Simulation summary

1. YbOs2 (space group P63/mmc), neutral Os vacancy (12-fold site), 36-atom cell: r²SCAN (remark: doubtful) density of electronic states g(E) within roughly 0.4 eV on either side of the Fermi level 3.024 states/eV per atom
2. Cu2Ga2S3Te (space group C2): r²SCAN mean bond length at the Te site for 4-fold coordination 2.563 Å, mean bond length at the S site for 4-fold coordination 2.318 Å
3. SrSnO3 (strontium stannate) (space group Imma), Mo on the Sn site (Mo_Sn), 1 in 8: r2SCAN+D3(BJ)-ATM theoretical largest gap near EF 2.362 eV, theoretical E_gap (HOMO-LUMO) 0.562 eV [experimental value: undoped SrSnO3 (perovskite, Pnma): optical gap 4.06 eV]
4. AgGaSc (space group Immm): HSE06 density of electronic states g(E) within roughly 0.2 eV on either side of the Fermi level 0.429 states/eV per atom
5. Br2HLa (space group P63/mmc), atomically thin sheet, 1 layer: r2SCAN+rVV10 theoretical min. direct gap 4.500 eV
6. GaLa2NY (space group P4/mmm), neutral Ga antisite on the La site (Ga_La), 30-atom cell, from the pure elements: LDA (remark: doubtful: it includes the strain energy of another functional's geometry) formation enthalpy 2.41 eV
7. Al3GaIn4S6Se2, atomically thin sheet: HSE06@PBE (remark: doubtful) VBM depth below vacuum 6.79 eV
8. CdMgSSe (space group Pm), (010) surface plane, 18.7 Å film: HSE06 theoretical min. direct gap 2.897 eV